{"compound": "triclinic Cd(H₂PO₃)₂·H₂O", "space_group": "P-1", "method": "r2SCAN+rVV10 and r2SCAN", "frequency of the strongest IR mode [cm-1]": 2741, "integrated IR intensity (strongest peak) [km/mol]": 4286, "ΣI_IR [km/mol]": 15819, "maximum polar LO phonon wavenumber [cm-1]": 3630}
{"compound": "K3Co(CN)6", "space_group": "P21/c", "method": "r²SCAN", "frequency of the strongest IR mode [cm-1]": 2172, "integrated IR intensity (strongest peak) [km/mol]": 351, "ΣI_IR [km/mol]": 1926, "maximum polar LO phonon wavenumber [cm-1]": 2178}